First-principles data

LDA run on AgZnCdAlS4 [I-4] finished: E_mix (ref. AgZn2AlS4 and AgCd2AlS4, both I-42m) = -2.175 meV per atom, hole effective mass (harmonic mean over directions) = 0.501 m₀, VRH shear modulus G = 22.85 GPa, Hill-averaged Young's modulus = 62.49 GPa, maximum zone-centre vibrational frequency of the computational cell = 440.7 cm-1, Poisson's ratio (Hill) = 0.368